quartz (O₂Si) (P3₂21), hydrogen in an interstitial position adjacent to substitutional nitrogen on the oxygen site (Hᵢ–N_O), charge 0, C1 symmetry, atom: the defect's H, with 1 N as neighbours / DFT (r2SCAN) / ω_E (stiffest axis, all other atoms clamped) 3383 1/cm / middle principal Einstein frequency of the atom with the rest of the lattice held fixed 1146 1/cm / Einstein wavenumber along the softest principal axis (all other atoms fixed) 397 1/cm
Ag (Fm3̄m), palladium substitutional (Pd_Ag), 108-site supercell / DFT (r2SCAN) / partial charge on palladium from Bader analysis -0.24 e / nearest Pd–Ag separation 2.88 angstrom / distance of the palladium atom from its nominal lattice position 0.00 angstrom / coordination number of Pd 12 / relaxation volume -3.5 Å³ / mean diagonal elastic dipole component (P_11 + P_22 + P_33)/3 -2.2 eV
organosilicate glass (SiCOH) with one methyl group to three Si (modelled as Si30C10O55H30), one H2O molecule, at one cell's bottleneck, in a ring of 13 Si and 13 O atoms, centred 1.35 Å from the nearest atom of the undisturbed glass, closest contact H to O 1.80 Å / transition-state theory on r2SCAN+rVV10 (remark: not checked against measurements; the glass is a bond-switching model; may hold only below about 10^4 Pa; one of the path's saddles is unconfirmed, so the barrier may be too low; a lower path may be missing; uncertain by an order of magnitude or more; a real film may be far more permeable) / log10(P in mol/m/s/Pa) for the given cell, dilute-gas regime, 25 °C -15.6
amorphous InGaZnO4, O atom (neighbours Ga at 1.88 Å (which has 5 O), Zn at 1.93 Å (5 O), In at 2.13 Å (6 O)), defect-free, quenched sample 7, 1 eV broadening, energy scale calibrated to ZnO's measured peak / r2SCAN with half a core hole (remark: such values missed their lab check; a learned potential made the glass) / rising-edge energy at 0.25 Mb in the O K-edge absorption spectrum 531.50 eV / intensity-weighted mean energy of the O K-edge absorption (528–548 eV) 539.10 eV / O K-edge XANES peak energy (peak 1 of 4) 534.9 eV / energy of the 2nd of 4 maxima in the oxygen K-edge X-ray absorption spectrum 538.2 eV / photon energy at the 3rd of 4 O K-edge absorption maxima 541.2 eV / photon energy of the 4th of 4 absorption maxima at the oxygen K edge 547.0 eV
hydroxylated m-HfO₂(1̄11) with 2.3 terminal and 2.3 bridging OH groups per nm², band of the bend of OH bonded to two Hf (the 3rd highest in wavenumber of 3 such; one mode per cell) at the reacting site after the step O-H* + MoO2Cl2 → O-MoO2Cl* + HCl, 1.3 nm² cell / DFT (PBEsol) (remark: not checked against measurements; the product may have lower forms) / IR intensity per cell with the field normal to the surface 12 km/mol
two-atom system of uncharged Y and In in free space, lowest electronic state found, spin-unrestricted / scalar-relativistic r2SCAN / ⟨S²⟩ at 2.2 Å 2.05 / ⟨S²⟩ at 2.4 Å 2.59 / ⟨S²⟩ at 2.6 Å 2.52
amorphous In-Ga-Zn-O (In:Ga:Zn = 2:1:1), O atom (bonded to 2 In and 1 Ga; 2.93 Å from the defect) at an O vacancy (charge 0; the missing O was bonded to 1 In, 1 Ga and 1 Zn; nearest metals Ga at 1.5 Å, In at 1.9 Å, Zn at 2.5 Å, Ga at 3.4 Å and Zn at 3.5 Å) / LAK on r2SCAN geometries (remark: such values missed their lab check; a learned potential made the glass) / ¹⁷O quadrupole coupling constant (C_Q) 4.53 MHz
S⁻ production from gas-phase SI by electron attachment with I atom loss / B2GP-PLYP-D3(BJ)//ωB97X-D3(BJ) (remark: not checked against measurements) / 0 K thermochemical threshold energy 0.10 eV